DFT results

DFT (PBEsol) run on Ga2AlAs3 (#44), Bi_As (next to 1 Al and 3 Ga), +0.75% (001) epitaxial strain, dopant fraction 1/15 (remark: doubtful) finished: c = 5.696 Å
rev-vdW-DF2 run on Ge2As2Te5 (#164), Al_Ge, sublattice concentration 1/8 (remark: doubtful) finished: c = 16.62 Å
PBE+D3(BJ) run on PtPdTe2S2 (#6), Br_Te (3-fold site), sublattice concentration 1/8 (remark: doubtful) finished: c = 6.728 Å
DFT (PBE) run on Ba2S3 (#109), Y_Ba (5-fold site), 25% Y doping finished: c = 15.36 Å, mean dopant–neighbour distance over the 5 closest atoms = 2.822 Å, per-atom volume change ΔV/V_0 = -7.537 %
r2SCAN meta-GGA run on rhombohedral bismuth (#166), Sb_Bi, 3.12% Sb doping (remark: doubtful: differences from other cells or methods may come from unequal k-meshes, smearings or other settings) finished: c = 12.43 Å, per-atom volume change ΔV/V_0 = 0.019 %
r2SCAN meta-GGA run on ilmenite-type potassium metaantimonate, Pb_K, sublattice concentration 1/8 (remark: doubtful) finished: c = 18.26 Å
r2SCAN meta-GGA run on tantalum phosphide (#109), Nb_Ta, sublattice concentration 1/18 (remark: doubtful: the k-mesh, or the interpolation on it, may be too coarse) finished: c = 11.45 Å
DFT (PBEsol) run on CdCuSe2 (#160), Cl_Se (next to 1 Cd and 3 Cu), 25% Cl doping finished: c = 20.35 Å, mean dopant–neighbour distance over the 4 closest atoms = 2.632 Å, per-atom volume change ΔV/V_0 = 3.873 %